DFT results

Formula & Space group & Functional & Remark & Formation energy [eV per atom] \\
\hline
CsScW2O8 & P-3m1 & r2SCAN & - & -2.71 \\
Ba3Sb2S4Te2 & R-3m & r2SCAN+rVV10 & - & -1.42 \\
TaSrO3 & Imma & r2SCAN & - & -3.12 \\
Ag4Sc3Y & Im-3m & LDA & doubtful: it includes the strain energy of another functional's geometry & -0.31 \\
TaS & P-6m2 & LDA & - & -0.99 \\
CuAuIn4 & I422 & AM05 & - & -0.09 \\
MoMnIrNi & Pmmm & r2SCAN & doubtful & -0.17 \\
ZrCu4Te4 & I-42m & BEEF-vdW & - & -0.32 \\
AlIn3P2Sb2 & P3m1 & PBEsol & - & -0.13 \\
TaCu3Se3Te & R3m & r2SCAN & - & -0.53 \\
Nb4B2SnGe & P-6m2 & LDA & - & -0.54 \\
Al2Zn4TiHf & P-6m2 & r2SCAN & - & -0.09 \\
MgCdSSe & P63mc & LDA & - & -0.95 \\
MgHgCd2S4 & Pmm2 & LDA & - & -0.79 \\
RuSc2Mg & P4/mmm & SCAN & - & -0.48 \\
Fe2CaSiP & I4mm & r2SCAN+rVV10 & - & -0.53 \\
SnCdK2S3Se & Cm & vdW-DF3-opt1 & - & -0.89 \\
ZnSn4Te5 & I4 & HSE06 & - & -0.26 \\
InLaO3 & P6_3/mmc & PBEsol & - & -2.56 \\
Zn8Pt2NbTa & C2/m & SG4 & - & -0.10 \\
Sc2NiAg & Fm-3m & r2SCAN & - & -0.33 \\
Ti4W2C5Si & P3m1 & r2SCAN+SOC & - & -0.29 \\
Pt5Al & P4/mmm & HSE06 & - & -0.48 \\
Ga2ZnGeN4 & Pmm2 & rVV10 & doubtful: it includes the strain energy of another functional's geometry & -0.30 \\